DFT results

adlayer of MeCp on Hf/N-terminated HfN(100), 1.03 nm² cell by RPBE//rev-vdW-DF2 (remark: not checked against measurements; a forced packing, past saturation; the program warned about an electronic state) → E_form per adsorbate (mean, 4.9 nm⁻², reference states CH₄(g), H₂(g)) 7.90 eV
layer of N adatoms on tetragonal MoSi₂(110) with Mo/Si termination, 1.25 nm² cell by r²SCAN+rVV10//rev-vdW-DF2 (remark: not checked against measurements; the surface itself rearranges) → E_f per adsorbate at 5.6 nm⁻² (average, referenced to N₂(g)) -0.88 eV, E_f per adsorbate at 8.0 nm⁻² (average, referenced to N₂(g)) -0.69 eV
an adlayer of atomic O on Si/Ti-terminated C54-TiSi2(131) (axes a < b < c), 1.11 nm² cell by optB88-vdW//rev-vdW-DF2 (remark: not checked against measurements; the surface itself rearranges) → E_f per adsorbate at 8.1 nm⁻² (average, referenced to O₂(g)) -4.09 eV, E_f per adsorbate at 10.9 nm⁻² (average, referenced to O₂(g)) -4.02 eV
F/RuSi(110) with mixed Ru/Si termination (CsCl-type), 0.97 nm² cell by r²SCAN+rVV10//rev-vdW-DF2 (remark: not checked against measurements; the surface itself rearranges; at best metastable in rev-vdW-DF2; lies above a mixture of thinner and denser layers in rev-vdW-DF2; may be too high, as it was run without spin; may be far too high, as forms that rebuild the surface were set aside) → E_f per adsorbate at 14.4 nm⁻² (average, referenced to F₂(g)) -3.39 eV
Cp adlayer on aluminum-terminated Al₃Ta(110), 1.86 nm² cell by RPBE//rev-vdW-DF2 (remark: not checked against measurements) → E_form per adsorbate (mean, 0.5 nm⁻², reference states CH₄(g), H₂(g)) 6.17 eV, E_form per adsorbate (mean, 1.1 nm⁻², reference states CH₄(g), H₂(g)) 6.19 eV, E_form per adsorbate (mean, 1.6 nm⁻², reference states CH₄(g), H₂(g)) 6.24 eV, E_form per adsorbate (mean, 2.2 nm⁻², reference states CH₄(g), H₂(g)) 6.27 eV, E_form per adsorbate (mean, 2.7 nm⁻², reference states CH₄(g), H₂(g)) 6.53 eV, E_form per adsorbate (mean, 3.2 nm⁻², reference states CH₄(g), H₂(g)) 6.72 eV
adlayer of RhCp on Si-terminated MnP-type RhSi(011) (axes b < a < c), 1.58 nm² cell by RPBE//rev-vdW-DF2 (remark: not checked against measurements; the surface itself rearranges) → E_f per adsorbate at 4.4 nm⁻² (average, referenced to Rh(s), CH₄(g) and H₂(g)) 6.72 eV
C5H5 adsorbate layer on the iridium (111) surface, 1.61 nm² cell by RPBE//rev-vdW-DF2 (remark: not checked against measurements; at best metastable in rev-vdW-DF2; a forced packing, past saturation) → E_form per adsorbate (mean, 5.0 nm⁻², reference states CH₄(g), H₂(g)) 7.98 eV
adlayer of atomic N on N-terminated ε-TaN(10-11), 1.12 nm² cell by rev-vdW-DF2 (remark: not checked against measurements; the surface itself rearranges; a forced packing, past saturation) → E_f per adsorbate at 11.6 nm⁻² (average, referenced to N₂(g)) 0.45 eV
CN on Mo(111), 1.2 nm² cell by rev-vdW-DF2 (remark: the surface itself rearranges) → E_f/adsorbate (mean) at 11.6 per nm², gas references CH₄, NH₃ and H₂ 1.58 eV, E_f/adsorbate (mean) at 15.0 per nm², gas references CH₄, NH₃ and H₂ 1.90 eV
CoSi₂(110) slab with Co/Si termination and an adsorbed layer of Co atoms, 1.21 nm² cell by r²SCAN+rVV10//rev-vdW-DF2 (remark: not checked against measurements; may include the slab's own magnetism) → E_f per adsorbate at 23.9 nm⁻² (average, referenced to bulk Co) 0.14 eV
an adlayer of NH2 on Al-terminated RuAl(100), 1.07 nm² cell by optB88-vdW//rev-vdW-DF2 (remark: not checked against measurements) → E_form per adsorbate (mean, 0.9 nm⁻², reference states NH₃(g), H₂(g)) -1.17 eV, E_form per adsorbate (mean, 3.7 nm⁻², reference states NH₃(g), H₂(g)) -1.11 eV, E_form per adsorbate (mean, 5.6 nm⁻², reference states NH₃(g), H₂(g)) -1.06 eV, E_form per adsorbate (mean, 7.4 nm⁻², reference states NH₃(g), H₂(g)) -1.01 eV, E_form per adsorbate (mean, 12.1 nm⁻², reference states NH₃(g), H₂(g)) -0.65 eV, E_form per adsorbate (mean, 14.9 nm⁻², reference states NH₃(g), H₂(g)) -0.22 eV
adlayer of CoCp on Co/Si-terminated CoSi(100), 1.56 nm² cell by optB88-vdW//rev-vdW-DF2 (remark: not checked against measurements; the program warned about an electronic state) → E_f per adsorbate at 1.3 nm⁻² (average, referenced to Co(s), CH₄(g) and H₂(g)) 4.29 eV, E_f per adsorbate at 4.5 nm⁻² (average, referenced to Co(s), CH₄(g) and H₂(g)) 5.29 eV